Calculated properties

Task: estimate the DFT-LDA result for the (110) surface of Hf5CN4 (space group C2/m) (6.0 Å film).
Answer: work function φ 3.28 eV

Task: estimate the LDA (VWN) result for the (111) surface of ceria (CeO2) (space group Fm-3m) (15.6 Å film) (remark: doubtful: it includes the strain energy of another functional's geometry).
Answer: surface energy σ 1.00 J m-2
When CeO2 (Fm-3m) is measured, the mean surface energy is 1.16 J/m² (surface enthalpy, anhydrous surface, averaged over facets, calorimetry on nanoparticles).

Q: What does DFT (PBEsol) give for the (010) surface of CdHg2S2Se (space group Cmc21) (3.6 Å film)?
A: The ionization potential is 5.45 eV.

Task: estimate the PBEsol+DMFT result for orthorhombic Fe1 Ru3 Zn12 (space group Amm2).
Answer: largest persistent d-electron local moment in the paramagnet 1.745 Bohr magnetons and max. instantaneous d moment 2.106 Bohr magnetons

Task: estimate the HSE06 hybrid DFT result for the (100) surface of Mg2CdZn2Te5 (space group I-4m2) (8.9 Å film).
Answer: ionization potential 5.92 eV

Task: estimate the HSE06 hybrid DFT result for the tetragonal Ga2 Pt4 Sr1(0 0 1) surface (space group P4₂/mnm) (d_slab = 8.0 Å) (remark: doubtful: it includes the strain energy of another functional's geometry).
Answer: surface energy σ 1.46 J m-2

Task: estimate the DFT (PBEsol) result for the orthorhombic Si1 Ti2 Zn5(1 0 0) surface (space group Pbam) (d_slab = 10.9 Å).
Answer: mean nearest-neighbour (NN) spacing 2.556 Å, separation of the film's two opposite outermost atomic planes 10.47 Å and shortest interatomic distance 2.473 Å

Task: estimate the HSE12s result for rhombohedral hafnium indium carbide (space group R3m).
Answer: calculated E_gap 0.00 eV
Experimentally, Hf2InC (211 MAX phase, P63/mmc) has a band gap of 0 eV (a metal, no gap).

Task: estimate the HSE06 hybrid DFT result for a thin film exposing the (100) face of Au1 Ca1 Zn3 (thickness of about 8 Å, with substitution of the outermost Au by Pt) (remark: doubtful).
Answer: electronic density of states near the Fermi level (within about 0.2 eV) 0.257 states/eV per atom

Task: estimate the DFT (PBEsol) result for a cobalt atom occupying a copper lattice site in rhombohedral Cu2 Ni1 Sn4 (space group R3̄m) (substitution level 1/8).
Answer: substitution energy -0.26 eV

Task: estimate the HSE06 hybrid DFT result for a gallium atom occupying a thallium lattice site (site 1 of 2) in rhombohedral Br3 In1 Tl1 (space group R3) (substitution level 1/6).
Answer: substitution energy 0.88 eV

Q: What does r2SCAN meta-GGA give for a neutral Cd vacancy (site 2 of 5) in Cd5ZnS5Se (space group Cm) (36-atom cell, from the pure elements)?
A: The formation energy is 4.46 eV.

Q: What does r2SCAN meta-GGA give for tetragonal Ca1 Ir1 P1 (space group I4₁md)?
A: The average volume per atom is 19.1 Å^3/atom.

Q: What does r2SCAN+D4 give for the monoclinic Ca1 Mg2 Zn9(1 0 0) surface (space group C2/m) (d_slab = 12.7 Å)?
A: The work function φ is 4.30 eV.

Q: What does r2SCAN meta-GGA give for a neutral In interstitial in In3Al5N6P2 (space group P3m1) (64-atom cell, from the pure elements)?
A: The formation energy is 5.03 eV.

Task: estimate the r2SCAN meta-GGA result for trigonal Bi1 Ni1 Te1 (space group P3m1).
Answer: average volume per atom 24.2 Å^3/atom